wurtzite BeS (P63mc) by PET-OMAD-S+D3(BJ) (machine-learned potential) -> volume per atom 13.8 Å3/atom
TiVFe$_{2}$ (P4/mmm, No. 123), uniaxially strained by +3.6% along [001] by LAK (remark: doubtful) -> net spin moment 0.28 Bohr magnetons per atom
Zn2Fe9Sm (P63/mmc) by DFT-PBE -> E$_{f}$ 0.08 eV atom⁻¹
ScCu$_{2}$GaO$_{4}$ (P312, No. 149) by MACE-MPA-0 (machine-learned potential) -> arithmetic mean of the Voigt and Reuss shear moduli 47.17 GPa, VRH-averaged elastic modulus E 126.4 GPa, maximum zone-centre vibrational frequency of the computational cell 702.2 cm⁻¹, ΔE vs. P$\bar{3}$m1 order 6.910 meV per atom, polycrystalline Poisson's ratio ν (Hill average) 0.340, longitudinal sound velocity v$_{l}$ (polycrystalline) 6.145 km/s
tetragonal SRO (I4/mcm, No. 140), (001) plane strained biaxially by -1% by DFT-r2SCAN -> net spin moment 0.40 Bohr magnetons per atom [experiment: unstrained SrRuO3 (GdFeO3-type orthorhombic perovskite, Pnma): saturation moment per atom = 0.32 μB (approximate)]
AgO4I (I-42m) by DFT-HSE06 -> calculated E$_{g}$^dir 2.333 eV
AuCuSn2 (P-3m1), -1.2% uniaxial strain along [0001] by DFT-PBEsol -> lowest ω$_{opt}$(Γ) (< 0 if imaginary) 82.50 cm⁻¹
ZnGa$_{2}$S$_{4}$ (zinc thiogallate) (Ama2, No. 40) by DFT-PBEsol -> ΔE vs. I$\bar{4}$ order 17.73 meV per atom
magnesite (MgCO3) (R-3c) by DFT-PBE -> calculated E$_{g}$^dir 5.610 eV
NbTi3Si4 (Pmmm), -1.5% biaxial strain in the (100) plane by DFT-PBE -> lattice parameter a 3.638 Å, unit-cell edge length b 4.339 Å, lattice parameter c 7.468 Å, density ρ 4.914 g/cm³, mean nearest-neighbour distance 2.598 Å, shortest center-to-vertex distance in the Si coordination polyhedron 2.579 Å
Bi2S2Te (I41md) by GLLB-SC -> calculated bandgap energy 2.66 eV
YScInN$_{3}$ (P3m1, No. 156) by DFT (LDA) (remark: doubtful: it includes the strain energy of another functional's geometry) -> E$_{f}$ -1.42 eV atom⁻¹
InAl$_{2}$PAs$_{2}$ (Imm2, No. 44), (010) plane strained biaxially by -1.2% by RPBE+D3 -> calculated bandgap energy 1.46 eV
VSn2S6, sheet, +1% biaxial strain in its plane by DFT (LDA) -> WF 6.15 eV
FeVO$_{3}$ (R3c, No. 161), (0001) plane strained biaxially by +3% by DFT-PBEsol (remark: doubtful) -> net spin moment 0.60 Bohr magnetons per atom [experiment: unstrained FeVO3 (phase not stated): saturation moment per atom = 0.03 μB (4.2 K, at 11 kG, weak net moment, vibrating coil magnetometer)]
CsHSO4 (P2_1/c, monoclinic) by HSE06@PBE -> calculated E$_{g}$^dir 7.197 eV